Computed values

Task: estimate the r2SCAN+rVV10 result for C16H24Cl4N2Pd [C2].
Answer: Bader partial charge averaged over N sites -1.11 e, Bader partial charge averaged over H sites 0.16 e, Bader partial charge averaged over Pd sites 0.64 e, Bader partial charge averaged over C sites 0.01 e and Bader partial charge averaged over Cl sites -0.56 e

Q: What does r²SCAN give for La2Pd15Ag2 [R-3m]?
A: The Bader partial charge averaged over La sites is 1.73 e, the Bader partial charge averaged over Pd sites is -0.25 e and the Bader partial charge averaged over Ag sites is 0.13 e.

Task: estimate the r²SCAN result for ordered Rb$_{0.75}$Li$_{0.25}$Si [No. 62].
Answer: Bader partial charge averaged over Rb sites 0.75 e, Bader partial charge averaged over Li sites 0.86 e and Bader partial charge averaged over Si sites -0.78 e

Q: What does r2SCAN+U+rVV10 give for K2MnCrCl6 [I4/m]?
A: The Bader partial charge averaged over K sites is 0.88 e, the Bader partial charge averaged over Mn sites is 1.47 e, the Bader partial charge averaged over Cr sites is 1.39 e and the Bader partial charge averaged over Cl sites is -0.77 e.

Task: estimate the r²SCAN result for La2Zn5Si3 [P-4m2].
Answer: Bader partial charge averaged over La sites 1.48 e, Bader partial charge averaged over Zn sites -0.28 e and Bader partial charge averaged over Si sites -0.52 e

Task: estimate the r²SCAN result for ZnPtNi$_{2}$Sc$_{4}$ [No. 166].
Answer: Bader partial charge averaged over Sc sites 1.54 e, Bader partial charge averaged over Ni sites -1.35 e, Bader partial charge averaged over Pt sites -2.25 e and Bader partial charge averaged over Zn sites -1.21 e

Task: estimate the r2SCAN+rVV10 result for Th$_{2}$CeSr$_{3}$As$_{6}$ [No. 12].
Answer: Bader partial charge averaged over Sr sites 1.43 e, Bader partial charge averaged over Ce sites 1.69 e, Bader partial charge averaged over Th sites 2.02 e and Bader partial charge averaged over As sites -1.67 e

Task: estimate the r²SCAN result for Ba2Pd6SiB [R-3m].
Answer: Bader partial charge averaged over Ba sites 1.28 e, Bader partial charge averaged over Pd sites -0.46 e, Bader partial charge averaged over Si sites 0.21 e and Bader partial charge averaged over B sites -0.03 e